DFT results

Crystal; Symmetry; Case; Theory; Result
GaNi2Al; No. 225; -; DFT (r2SCAN); "elastic constant C44 119.8 GPa; Poisson's ratio (Hill average) 0.337"
TiCuB; No. 164; -; r²SCAN-L; density of states within about 0.2 eV of the Fermi level 0.492 states/eV per atom
WPt5; No. 123; at 5 GPa; MACE-MPA-0 (machine-learned potential); volume 15 Å³/atom
LaPd6Bi; No. 123; -; SCAN; calculated band gap 0.0 eV